Simulation summary

HSE06 hybrid DFT gives interstitial Rh in 4H-SiC [P63mc] (4H polytype, charge 0, spin 1/2, about C1 symmetry, nucleus: Si with 4 C at 1.85 to 2.03 Å and 1 Rh at 2.26 Å, 1.97 Å from the atom with the most spin) (remark: the isotropic part lacks core polarization) an isotropic hyperfine constant a(²⁹Si) of 20.8 MHz and a ²⁹Si anisotropic HFCC A_aniso (A∥ = A_iso + 2A_aniso) of 0.53 MHz.

PBEsol on HSE06 geometries gives Au on Si's site next to In on Si's site in diamond cubic Si [Fd-3m] (charge -1, spin 1/2, about Cs symmetry, nucleus: Si with 4 Si at 2.35 to 2.37 Å, 2.36 Å from the atom with the most spin, mean of 2 alike) (remark: the isotropic part lacks core polarization) an isotropic hyperfine constant a(²⁹Si) of -10.8 MHz and a ²⁹Si anisotropic HFCC A_aniso (A∥ = A_iso + 2A_aniso) of -3.14 MHz.